Within r2SCAN+rVV10, antiperovskite SnYb₃O [Pm3̄m] is found to have an E_f of -1.84 eV atom⁻¹.

Pt₂Ca₅Sb [I4/mcm] was studied in DFT (r2SCAN), where its E_f equals -0.97 eV atom⁻¹.

RbCuSe [P63/mmc] was studied in DFT (r2SCAN), where its E_f equals -0.78 eV atom⁻¹.

Within vdW-DF-cx, WTeSe [P3̄m1] is found to have an E_f of -0.28 eV atom⁻¹.

AlK₃O₃ [C2/m] was studied in DFT (r2SCAN), where its E_f equals -2.17 eV atom⁻¹.

Within DFT (r2SCAN), ordered Ni₂Ge₀.₅Si₀.₅ [Pnma] is found to have an E_f of -0.40 eV atom⁻¹.

Pb₃O₂Se [Cm] was studied in DFT (r2SCAN), where its E_f equals -0.99 eV atom⁻¹.

Ir₄Ba₃Sb₄ [I4̄3m] was studied in DFT (PBEsol), where its E_f equals -0.47 eV atom⁻¹.

InHoCl₆ [R3̄] was studied in r2SCAN+rVV10, where its E_f equals -2.03 eV atom⁻¹.

Within r2SCAN+rVV10, Th₄LiSb₂Te₃ [P6₃/mmc] is found to have an E_f of -1.19 eV atom⁻¹.

Pd₂Ni₂MgSc₄ [I4/mmm] was studied in DFT (r2SCAN), where its E_f equals -0.57 eV atom⁻¹.

Within r2SCAN+rVV10, KCl₃ [P3̄c1] is found to have an E_f of -1.26 eV atom⁻¹.

In the lab, GaAsO4 (P3121) shows a formation enthalpy of -240.6 kcal/mol (298 K). GaAsO₄ [P2₁/c] was studied in r2SCAN+rVV10, where its E_f equals -1.71 eV atom⁻¹.

Fe₅S₁₂ [P1̄] (spin-unpolarized) was studied in r2SCAN+rVV10, where its E_f equals -0.44 eV atom⁻¹.

ordered LiSr₀.₅Ca₀.₅H₃ [Fm3̄m] was studied in DFT (r2SCAN), where its E_f equals -0.58 eV atom⁻¹.

Al₂Rb₂As₂O₇ [P3̄m1] was studied in DFT (r2SCAN), where its E_f equals -2.32 eV atom⁻¹.

Within r2SCAN+rVV10, Ni₄Th₄Na [Pmmn] (spin-unpolarized) is found to have an E_f of -0.28 eV atom⁻¹.

Within DFT (r2SCAN), HfNiP [Pnma] is found to have an E_f of -1.11 eV atom⁻¹.

TlPtPd₂Ra₂ [Cm] was studied in DFT (r2SCAN), where its E_f equals -0.51 eV atom⁻¹.

Ni₉Mg₂Gd [R3̄m] was studied in DFT (r2SCAN), where its E_f equals -0.22 eV atom⁻¹.

InTiSBr5 [P2/m] was studied in r2SCAN+rVV10, where its E_f equals -1.18 eV atom⁻¹.

In the lab, LaAl2 (Fd-3m) shows a formation enthalpy of -36 kcal/mol (298 K). cubic Laves phase LaAl2 [Fd-3m] was studied in DFT (r2SCAN), where its E_f equals -0.54 eV atom⁻¹.

Ra3BiBO3 [P-421m] was studied in r2SCAN+rVV10, where its E_f equals -2.37 eV atom⁻¹.

AlAcF₆ [R3̄] was studied in r2SCAN+rVV10, where its E_f equals -4.28 eV atom⁻¹.

GdSeBr [Pmmn] was studied in r2SCAN+rVV10, where its E_f equals -2.13 eV atom⁻¹.

Within DFT (r2SCAN), thortveitite-type Ca₂As₂O₇ [C2/m] is found to have an E_f of -2.27 eV atom⁻¹.

Within DFT (r2SCAN), vaterite-type YBO₃ [C2/c] is found to have an E_f of -3.38 eV atom⁻¹.

BeNiThC [P4/nmm] was studied in DFT (r2SCAN), where its E_f equals -0.38 eV atom⁻¹.

GaRh₆LaGe₃ [Amm2] was studied in DFT (r2SCAN), where its E_f equals -0.77 eV atom⁻¹.

Al₃AuIr₅Zr [I4/mmm] was studied in DFT (r2SCAN), where its E_f equals -0.87 eV atom⁻¹.

Within DFT (r2SCAN), PbAu₄Th [F4̄3m] is found to have an E_f of -0.35 eV atom⁻¹.

Experiment gives PbF2 (Fm-3m) a formation enthalpy of -675.99 kJ/mol (β, 298.15 K). Within HSE06+D3, PbF₂ [Fm3̄m] is found to have an E_f of -2.38 eV atom⁻¹.